Simulation summary

transition-state theory on r2SCAN+rVV10 predicts that the reaction HfCl4 → HfCl3* + Cl* at a full inhibitor layer of pyridine (bound by pyridine → C5H4N* + ½ H2; 4.5 per nm²) on bare (100) face of TiN (1.78 nm² slab cell, gas phase at 10 Pa) (remark: not checked against measurements; from a constrained structure, not a true saddle; other bonds change too; the inhibitors move aside, over an unknown barrier; the top may be a constrained point on the way into the layer; the top may be too high; with estimated vibrations) has a log10(ν / s⁻¹) of the reaction out of the adsorbed state at 250 °C of 12.0, a lg(k/s⁻¹) for the reaction starting from the adsorbed state, 250 °C of -1.9, a log10 of the backward rate constant (s⁻¹) at 250 °C of 1.3 and a log10 of the site-normalised forward rate (s⁻¹) at 250 °C, reverse step neglected of -11.5.
transition-state theory on r2SCAN+rVV10 predicts that the reaction [C5H14NSi]* + Hf(NMe2)4 → NMe2* + [C5H14NSi]Hf(NMe2)3* (Hf(NMe2)4 = tetrakis(dimethylamido)hafnium) at a full inhibitor layer of (dimethylamino)trimethylsilane (bound by SiMe3(NMe2) → SiC5H14N* + ½ H2; 2.2 per nm²) on bare Ru(10-10) slab (0.92 nm² slab cell, gas phase at 10 Pa) (remark: not checked against measurements; a structure isn't fully relaxed; crowded by its periodic images; from a constrained structure, not a true saddle; its electronic state is in doubt; r2SCAN+rVV10's magnetism here may be an artefact; with estimated vibrations) has a log10(ν / s⁻¹) of the reaction out of the adsorbed state at 250 °C of 8.4 and a lg(k/s⁻¹) for the reaction starting from the adsorbed state, 250 °C of -24.9.
transition-state theory on r2SCAN+rVV10 predicts that the reaction O-H* + Ru(EtCp)2 → O-Ru(EtCp)* + EtCpH (Ru(EtCp)2 = bis(ethylcyclopentadienyl)ruthenium) at a full inhibitor layer of ethanol (bound by EtOH + OH* → C2H5O* + H2O; 3.4 per nm²) on a-MoO$_3$ surface (4.1 OH nm⁻²) representing the native oxide of molybdenum (1.46 nm² slab cell, gas phase at 10 Pa) (remark: not checked against measurements; its electronic state is in doubt; one patch of a glass that a learned potential made; with estimated vibrations) has a log10(ν / s⁻¹) of the reaction out of the adsorbed state at 250 °C of 13.2.
transition-state theory on r2SCAN+rVV10 gives the reaction O-[C3H9Si]* + InCp → O-In* + [C3H9Si]C5H5 (InCp = (cyclopentadienyl)indium) at a full inhibitor layer of (dimethylamino)trimethylsilane (bound by SiMe3(NMe2) + H* → SiC3H9* + C2H7N; 2.5 per nm²), less one molecule per cell, on a-HfO$_2$ with an OH site density of 6.7 sites/nm² (1.19 nm² slab cell, gas phase at 10 Pa) (remark: not checked against measurements; one patch of a glass that a learned potential made; with estimated vibrations) a log10(ν / s⁻¹) of the reaction out of the adsorbed state at 250 °C of 12.7 and a lg(k/s⁻¹) for the reaction starting from the adsorbed state, 250 °C of -12.4.
transition-state theory on r2SCAN+rVV10 predicts that the reaction AlCl3 → AlCl2* + Cl* at a full inhibitor layer of aniline (bound by aniline → C6H6N* + ½ H2; 2.7 per nm²) on bare W(110) (1.48 nm² cell, gas at 10 Pa) (remark: not checked against measurements; the inhibitors move aside, over an unknown barrier; with estimated vibrations) has a log10(ν / s⁻¹) of the reaction out of the adsorbed state at 250 °C of 13.1 and a lg(k/s⁻¹) for the reaction starting from the adsorbed state, 250 °C of 3.7.
transition-state theory on r2SCAN+rVV10 gives the reaction O-H* + Ir(MeCp)(chd) → O-Ir(MeCp)(chd·H)* (Ir(MeCp)(chd) = (1,3-cyclohexadiene)(methylcyclopentadienyl)iridium) on a-SiO$_2$ with an OH site density of 4.1 sites/nm² (1.45 nm² slab cell, gas phase at 10 Pa) (remark: this method missed its lab check on sticking probabilities; one patch of a glass that a learned potential made; the saddle may be that of another motion; the slab has a lower form; with estimated vibrations) a log10(ν / s⁻¹) of the reaction out of the adsorbed state at 250 °C of 11.9 and a lg(k/s⁻¹) for the reaction starting from the adsorbed state, 250 °C of 3.6.
transition-state theory on r2SCAN+rVV10 gives the reaction HfCl4 → HfCl3* + Cl* at a full inhibitor layer of benzoic acid (bound by PhCOOH → C7H5O2* + ½ H2; 5.4 per nm²) on bare Cu(111) slab (1.48 nm² slab cell, gas phase at 10 Pa) (remark: not checked against measurements; an inhibitor lifts off the surface, over an unknown barrier; from a constrained structure, not a true saddle; includes a rearrangement of the surface; the inhibitors move aside, over an unknown barrier; the top may be a constrained point on the way into the layer; with estimated vibrations) a log10(ν / s⁻¹) of the reaction out of the adsorbed state at 250 °C of 14.0 and a lg(k/s⁻¹) for the reaction starting from the adsorbed state, 250 °C of -10.2.